Calculated properties

andalusite (Al<sub>2</sub>SiO<sub>5</sub>), Li dopant on a Si site, site fraction 1/4 by HSE06 => calculated largest spacing between adjacent energy levels near the Fermi level 4.189 eV, calculated electronic gap between occupied and empty levels 1.903 eV, cell spin magnetic moment 3 Bohr magnetons, largest local spin magnetic moment μ<sub>spin</sub> 0.732 Bohr magnetons; vs experiment: undoped Al2SiO5 (andalusite, Pnnm): band gap 9.2 eV (300 K, normal-incidence specular reflectance)
Na<sub>2</sub>BSO<sub>4</sub>F<sub>3</sub> in P-1 by DD-RSH-CAM => calculated largest spacing between adjacent energy levels near the Fermi level 11.81 eV, calculated electronic gap between occupied and empty levels 11.81 eV
TiRuAl<sub>2</sub> in F-43m by r2SCAN => calculated largest spacing between adjacent energy levels near the Fermi level 0.625 eV, calculated electronic gap between occupied and empty levels 0.625 eV
BaThP<sub>2</sub>O<sub>8</sub> in C2/c, neutral vacancy on the O sublattice (site 3 of 4), 48-atom simulation cell by CAM-B3LYP => calculated largest spacing between adjacent energy levels near the Fermi level 8.461 eV, calculated electronic gap between occupied and empty levels 8.461 eV